First-principles data

O vacancy in the vicinity of the a-InGa3Zn2O8/a-Al2O3 interface, site with 2 Ga and 1 Zn neighbors in amorphous InGa3Zn2O8, 3.9 Å away from interface 2 / HISS (remark: one site in one model; a lower structure may be missing; the same calculation in HSE06 missed its lab check) / effective correlation energy U (charge +1): -1.40 eV
Si, fluorine–oxygen defect pair (F_i–O_i), charge 0, spin 1/2, about Cs symmetry, nucleus: Si with 4 Si at 2.31 to 2.36 Å, 2.31 Å from the atom with the most spin, mean of 2 alike / HSE06 hybrid DFT (remark: this charge is never the stable one) / net spin on the atom (in its Voronoi cell): 0.025 electrons / net s spin on the atom (in its PAW sphere): 0.004 electrons / net p spin on the atom (in its PAW sphere): -0.003 electrons / net d spin on the atom (in its PAW sphere): 0.004 electrons
clean Mo(110), C atom (bonded to H and 2 C, and to 2 Mo of the surface; one of 4 alike) of intact adsorbed Ru(EtCp)2, 0.89 nm⁻² coverage / RPBE ΔSCF on r²SCAN+rVV10 geometries (remark: not checked against measurements; partly dissociated, with a bond stretched by over 18%) / core-level C 1s binding-energy shift (relative to C bonded to H, 2 C and Ru in gaseous Ru(EtCp)2, 1.43, 1.43 and 2.18 Å from its heavy neighbours, after adding the adsorbate-free surface's work function): -1.02 eV
amorphous 3:1:2 indium-gallium-zinc oxide, O atom (bonded to 1 In and 2 Zn; 2.93 Å from the defect) at interstitial H (charge -1; as a hydroxyl; nearest metals Zn at 2.2 Å, In at 2.4 Å, In at 2.6 Å, In at 2.7 Å and Ga at 3.0 Å) / r2SCAN meta-GGA (remark: such values missed their lab check; a learned potential made the glass; metals trap two of the electrons, and in HSE06 such forms are almost never as stable as charge +1) / quadrupole coupling C_Q of ¹⁷O: 2.55 MHz / field-gradient asymmetry η: 0.23
clean Ru(0001), ordered monolayer of the phosphonic acid C6H7O3P (R-PO(OH)2 → RPO3H* + ½ H2, R = phenyl), molecular coverage 3.17 nm⁻², 1 per periodic cell / BEEF-vdW on rev-vdW-DF2 geometries (remark: not checked against measurements) / reaction energy per molecule (from the uncoated surface and the gas, negative if favourable): -1.72 eV / work function of the uncoated surface: 5.23 eV
ordered In0.75Al0.25As [#215], titanium at an interstitial site (Ti_i), ordered phase of the alloy / r²SCAN+rVV10 with HSE06 band edges (remark: a lower state may be missing; a further charge may be stable) / lowest stable charge: 0.00 e
amorphous SiO2 with 4.1 OH per nm², reaction O-H* + Hf(OtBu)4 → O-Hf(OtBu)3* + tBuOH (Hf(OtBu)4 = tetrakis(tert-butoxo)hafnium) at a full inhibitor layer of bis(dimethylamino)dimethylsilane (bound by SiMe2(NMe2)2 + H* → SiC4H12N* + C2H7N; 2.1 per nm²), less one molecule per cell,, 1.45 nm² cell, gas at 10 Pa / transition-state theory on rev-vdW-DF2//r²SCAN+rVV10 (remark: not checked against measurements; crowded by its periodic images; one patch of a glass that a learned potential made; the reference layer relaxed to a lower form; the slab has a lower form; with estimated vibrations) / log10 of the net rate per site in s⁻¹, ignoring competing reactions (150 °C): -3.1 / log10 of the net rate per site in s⁻¹, ignoring competing reactions (250 °C): -3.6 / log10 of the net rate per site in s⁻¹, ignoring competing reactions (350 °C): -3.9
O-loss channel forming WS⁻ in DEA to gaseous WOS / r²SCAN-D4//ωB97X-D3(BJ) (remark: not checked against measurements; a ground state's spin is unsure) / thermochemical threshold energy at 0 K: 5.88 eV